Simulation summary

When a coherent rutile TiO2/HfO2 multilayer with periodic (001) stacking (1 and 1 cation planes in turn, stress-free, space group Cmm2, the ideal rutile cell's axes a ≤ b) is calculated with PBEsol on r2SCAN+rVV10 geometries (remark: not checked against measurements), the ⟨Z*aa⟩ of O is -2.85 e, the average Born effective charge of O along the b axis is -2.85 e and the average Born effective charge of O along the c axis is -3.06 e. When perovskite SrTiO3 with 1 Zn_Ti and 2 Ta_Ti substitutions in 8 formula units (most stable configuration found, fully relaxed, P1 symmetry, pseudocubic a ≤ b ≤ c) is calculated with PBEsol on r2SCAN+rVV10 geometries (remark: not checked against measurements; its symmetry isn't settled), the ⟨Z*aa⟩ of O is -3.01 e, the average Born effective charge of O along the b axis is -3.01 e and the average Born effective charge of O along the c axis is -2.92 e. When the Ruddlesden-Popper phase Sr3Ti2O7 ((001) film clamped to the lattice of LaNiO3, space group Ccce, the ideal Ruddlesden-Popper cell's axes a ≤ b) is calculated with PBEsol on r2SCAN+rVV10 geometries (remark: not checked against measurements), the ⟨Z*aa⟩ of O is -3.13 e, the average Born effective charge of O along the b axis is -3.13 e and the average Born effective charge of O along the c axis is -2.74 e. We ran PBEsol on r2SCAN+rVV10 geometries on SrTiO3 in its perovskite form ((001) film, -1% epitaxial strain, I4cm structure, pseudocubic cell with a ≤ b) (remark: not checked against measurements) and found that its ⟨Z*aa⟩ of O is -3.26 e, its average Born effective charge of O along the b axis is -3.26 e and its average Born effective charge of O along the c axis is -3.09 e. When BaSnO3 in its perovskite form ((001) film at +3% biaxial strain, space group Fmmm, pseudocubic axes a ≤ b) is calculated with PBEsol on r2SCAN+rVV10 geometries (remark: not checked against measurements; its symmetry isn't settled), the ⟨Z*aa⟩ of O is -2.42 e, the average Born effective charge of O along the b axis is -2.43 e and the average Born effective charge of O along the c axis is -2.39 e. When a (001) superlattice of rutile TiO2 and SnO2 (3 and 1 cation planes in turn, stress-free, space group Imma, the ideal rutile cell's axes a ≤ b) is calculated with PBEsol on r2SCAN+rVV10 geometries (remark: not checked against measurements), the ⟨Z*aa⟩ of O is -2.78 e, the average Born effective charge of O along the b axis is -2.78 e and the average Born effective charge of O along the c axis is -3.29 e. When rutile TiO2 with 1 Al_Ti and 1 H_i per 8-f.u. cell (fully strained (110) epilayer on RuO2, lowest-energy configuration sampled, SG P1, axes as in ideal rutile, a ≤ b) is calculated with PBEsol on r2SCAN+rVV10 geometries (remark: not checked against measurements), the ⟨Z*aa⟩ of O is -2.84 e, the average Born effective charge of O along the b axis is -2.89 e, the average Born effective charge of O along the c axis is -3.13 e, the ⟨Z*aa⟩ of H is 0.72 e, the average Born effective charge of H along the b axis is 0.59 e and the average Born effective charge of H along the c axis is 0.46 e. We ran PBEsol on r2SCAN+rVV10 geometries on anatase (TiO2)_8 containing 1 substitutional Sn at Ti positions (stress-free P-42m crystal, ideal anatase frame, a no longer than b) (remark: not checked against measurements) and found that its ⟨Z*aa⟩ of O is -3.07 e, its average Born effective charge of O along the b axis is -3.07 e and its average Born effective charge of O along the c axis is -2.71 e. We ran PBEsol on r2SCAN+rVV10 geometries on W-substituted TiO2 (rutile phase, 2 W replacing Ti, 1 Ti vacancy, 8 f.u. cell) (stress-free C2/m cell, most stable ordering found, in the frame of the ideal rutile cell with a ≤ b) (remark: not checked against measurements; its symmetry isn't settled) and found that its ⟨Z*aa⟩ of O is -2.87 e, its average Born effective charge of O along the b axis is -2.87 e and its average Born effective charge of O along the c axis is -3.03 e. We ran PBEsol on r2SCAN+rVV10 geometries on a coherent rutile TiO2/SnO2 multilayer with periodic (001) stacking (1 and 1 cation planes in turn, stress-free, space group Cmm2, the ideal rutile cell's axes a ≤ b) (remark: not checked against measurements) and found that its ⟨Z*aa⟩ of O is -2.50 e, its average Born effective charge of O along the b axis is -2.50 e and its average Born effective charge of O along the c axis is -2.86 e. When GdScO3 in its perovskite form ((001) film, -3% epitaxial strain, P21/m structure, pseudocubic cell with a ≤ b) is calculated with PBEsol on r2SCAN+rVV10 geometries (remark: not checked against measurements), the ⟨Z*aa⟩ of O is -2.75 e, the average Born effective charge of O along the b axis is -2.51 e and the average Born effective charge of O along the c axis is -2.68 e.